HSE06 run on La4Pt3Cu (space group Pmm2), Pd substituting for Pt (site 3 of 3), 1 in 12 finished: density of states within about 0.4 eV of the Fermi energy = 0.679 states/eV per atom
PBEsol+SOC run on cubic ordered Hf0.5Zr0.5Cr2 (space group F-43m), neutral chromium antisite on the hafnium site (Cr_Hf), 24 atoms/cell finished: density of states within about 0.4 eV of the Fermi energy = 0.864 states/eV per atom, net spin magnetic moment per cell = 0.289 Bohr magnetons, maximum local spin moment = 1.600 Bohr magnetons, max. abs. orbital moment on a single atom = 0.033 Bohr magnetons
AM05 run on Ir3RhAl4 (space group I4/mmm), Ge substituting for Al, 1 in 16 finished: density of states within about 0.4 eV of the Fermi energy = 0.412 states/eV per atom
AM05 run on hexagonal HfZr2 (space group P-62m) finished: density of states within about 0.4 eV of the Fermi energy = 1.089 states/eV per atom
SCAN+rVV10 run on rhombohedral RhCu5 (space group R32), neutral rhodium vacancy (V_Rh), 24 atoms/cell finished: density of states within about 0.4 eV of the Fermi energy = 0.443 states/eV per atom
PBEsol run on monoclinic Mg3Au2Ag2 (space group C2/m), zinc atom occupying a magnesium lattice site (Zn_Mg) (next to 2 Ag, 6 Au and 6 Mg), 1 out of 12 finished: density of states within about 0.4 eV of the Fermi energy = 0.269 states/eV per atom
PBEsol run on tetragonal VSnO4 (space group I41md) finished: density of states within about 0.4 eV of the Fermi energy = 0.345 states/eV per atom, degree of spin polarisation around EF = 96.43 %, maximum local spin moment = 0.862 Bohr magnetons
HSE06 run on monoclinic Ca3Pd4Bi2 (space group C2/m), neutral palladium vacancy (V_Pd) (9-fold site), 36 atoms/cell finished: density of states within about 0.4 eV of the Fermi energy = 0.238 states/eV per atom
WC run on rhombohedral Pt5Pd3 (space group R-3m), neutral platinum vacancy (V_Pt) (site 1 of 3), 32 atoms/cell finished: density of states within about 0.4 eV of the Fermi energy = 1.607 states/eV per atom
v2-sregTM run on MgVGaO4 (space group Imma), neutral O interstitial, 28-atom cell finished: density of states within about 0.4 eV of the Fermi energy = 0.140 states/eV per atom, degree of spin polarisation around EF = 93.85 %, net spin magnetic moment per cell = 5.999 Bohr magnetons, maximum local spin moment = 1.790 Bohr magnetons
MN15-L run on trigonal Hf3TaSe8 (space group P-3m1), neutral tantalum antisite on the hafnium site (Ta_Hf) (site 1 of 2), 36 atoms/cell finished: density of states within about 0.4 eV of the Fermi energy = 0.310 states/eV per atom
r2SCAN run on cubic MgPtPdGe (space group F-43m) finished: density of states within about 0.4 eV of the Fermi energy = 0.431 states/eV per atom
r2SCAN+rVV10+SOC run on hexagonal CeCo3B2 (space group P6/mmm), aluminum atom occupying a cobalt lattice site (Al_Co), 1 out of 18 finished: density of states within about 0.4 eV of the Fermi energy = 0.664 states/eV per atom
PBEsol run on tetragonal TaRu2RhAl2 (space group P4mm), neutral rhodium antisite on the aluminum site (Rh_Al) (next to 5 Al, 4 Rh, 4 Ru and 1 Ta), 48 atoms/cell finished: density of states within about 0.4 eV of the Fermi energy = 0.597 states/eV per atom
r2SCAN+D3(BJ) run on cubic cupric oxide (CuO) (space group Fm-3m) finished: density of states within about 0.4 eV of the Fermi energy = 0.725 states/eV per atom
r2SCAN+SOC run on rhombohedral Y8ZnP3Te4 (space group R-3m), selenium atom occupying a phosphorus lattice site (Se_P), 1 out of 6 finished: density of states within about 0.4 eV of the Fermi energy = 0.401 states/eV per atom
PBEsol run on tetragonal Pd2Au (space group I4/mmm) finished: density of states within about 0.4 eV of the Fermi energy = 1.238 states/eV per atom
vdW-DF-C09 run on orthorhombic ZrTa2MoS8 (space group Pmm2) (remark: doubtful: a missing or small moment may come from starting with too little spin, or none) finished: density of states within about 0.4 eV of the Fermi energy = 0.508 states/eV per atom, maximum local spin moment = 0.001 Bohr magnetons
PBEsol run on TaRh5Ga4 (space group P4/mmm), In substituting for Ga (site 2 of 2), 1 in 16 finished: density of states within about 0.4 eV of the Fermi energy = 0.388 states/eV per atom
WC run on YRh2Zn3 (space group P6/mmm) finished: density of states within about 0.4 eV of the Fermi energy = 0.641 states/eV per atom
r2SCAN run on trigonal SnSi5 (space group P3m1), neutral silicon antisite on the tin site (Si_Sn) (site 1 of 2), 36 atoms/cell finished: density of states within about 0.4 eV of the Fermi energy = 0.069 states/eV per atom
LDA run on cubic Al12Si (space group Im-3) (remark: doubtful) finished: density of states within about 0.4 eV of the Fermi energy = 0.437 states/eV per atom
r2SCAN+D3(BJ)-ATM run on tetragonal BaNb5O8 (space group P4/m), neutral niobium vacancy (V_Nb) (5-fold site), 28 atoms/cell finished: density of states within about 0.4 eV of the Fermi energy = 0.214 states/eV per atom
optPBE-vdW run on Ti4Ir7Si6 (space group Im-3m), V substituting for Ti, 1 in 8 finished: density of states within about 0.4 eV of the Fermi energy = 0.593 states/eV per atom, degree of spin polarisation around EF = 10.70 %, net spin magnetic moment per cell = 1.853 Bohr magnetons, maximum local spin moment = 1.711 Bohr magnetons